| Formula | Case | Method | Remark | Result |
|---|---|---|---|---|
| Ce-doped MgZnO2 (Pmc2₁), 12.5% Ce_Zn, 2.6×10²¹ cm⁻³ | long-range-ordered alloy, regularly spaced neutral dopants, constrained to the pristine r2SCAN cell, no SO coupling | LAK on r²SCAN geometries | not checked against measurements | mean energy of the lowest majority-spin Ce f level in the conduction band (above the valence band edge) 3.70 eV; bottom of the lowest majority-spin Ce f level in the conduction band (above the valence band edge) 3.66 eV; top of the lowest majority-spin Ce f level in the conduction band (above the valence band edge) 3.75 eV; filling of the lowest majority-spin Ce f level in the conduction band 100 %; share on Ce of the lowest majority-spin Ce f level in the conduction band 97 % |
| amorphous In-Ga oxide (In:Ga = 1:2) | Ga atom (neighbours O at 1.84, 1.86, 2.08 and 2.18 Å; H at 1.54 Å; nearest metal Ga at 3.08 Å; 1.54 Å from the defect) at an O vacancy with two H 3.5 and 4.1 Å away (charge 0; as two H on metals; the missing O was bonded to 1 In and 2 Ga; the metals nearest to the vacant site are Ga at 2.0 Å, In at 2.0 Å, Ga at 2.3 Å, In at 3.0 Å and In at 3.5 Å) | LAK ΔSCF on r²SCAN geometries | not checked against measurements; a learned potential made the glass | core-electron binding energy shift ΔCEBE of Ga 2p from the Ga mean in the defect-free film -0.14 eV |
| the aqueous oxidation of the Ge-Si bond of Ge(OH)3-SiH3 (a cluster model of SiGe) by H2O2 with HF | 3 further explicit waters, etchant at 1 mol/L, its parts already together, multistep oxidation | ωB97M-V/SMD//B3LYP-D4 | this method missed its lab check; no saddle was found, so a constrained structure stands in for it | ΔG_TS2 relative to the free reactants (Ge-Si breaking, T = 25 °C) 15.1 kJ/mol |
| ZnO (wurtzite), Y content 4.17% of cation sites, compensating cation vacancies 2.08% of cation sites | zero pressure, one Zn45Y2O48 SQS | HSE06 | not checked against measurements | open-circuit LA velocity along c, vL^D 6.33 km s⁻¹ |
| diffusion of the pair of substitutional Cl and a vacancy on Si sites in bulk fluorite NiSi2 | - | GGA-PBEsol | not checked against measurements | diffusion barrier 1.60 eV |
| amorphous In-Ga-Zn-O (In:Ga:Zn = 2:1:1) | O atom (bonded to 3 In; to 4 In without the defect; 3.32 Å from the defect) at an O vacancy holding two H (charge 0; as two H on metals; the missing O was bonded to 1 In, 2 Ga and 1 Zn; nearest metals Ga at 1.7 Å, Zn at 1.8 Å, In at 2.2 Å, Ga at 3.1 Å and In at 3.7 Å) | HSE06 on r²SCAN geometries | such values missed their lab check; a learned potential made the glass | C_Q(¹⁷O) 3.26 MHz |
| amorphous indium-zinc oxide (1:3 In:Zn) | O atom (bonded to 1 In and 3 Zn; 2.90 Å from the defect) at an O vacancy with one H 3.4 Å away (charge -1; as H on metal; the missing O was bonded to 4 Zn; the metals nearest to the vacant site are In at 1.8 Å, Zn at 1.9 Å, Zn at 1.9 Å, Zn at 2.7 Å and Zn at 3.1 Å) | r²SCAN | not checked against measurements; a learned potential made the glass; it may ionize in a larger cell; metals trap two of the electrons, and in HSE06 such forms are almost never as stable as charge +1; without the cell's charged background, about 0.2 eV higher per unit of positive charge; with the core hole its sign may differ | initial-state O 1s core-level shift (CLS) from the mean O binding energy in the defect-free film 0.05 eV; O 1s BE shift (initial state only, same atom, defective minus pristine) 0.10 eV |
| the aqueous cleavage of the Si-N bond of Si(NHSiH3)(OH)2-NHSiH3 (a cluster model of silicon nitride) by F⁻ with NH4⁺ | 3 further explicit waters, etchant at 1 mol/L, its parts already together, associative path | r²SCAN-D4/SMD//B3LYP-D4 | this method missed its lab check | product-complex free energy at 25 °C, referenced to the free reactants -15.3 kJ/mol |